MgGe<sub>4</sub>Se<sub>5</sub> in #12; hybrid DFT (HSE06); calculated band gap: 0.8 eV
Cu<sub>2</sub>MnSnTeSe<sub>3</sub> in #8; DFT (r2SCAN); mean distance from the Te site to its 4 nearest neighbours: 2.655 Å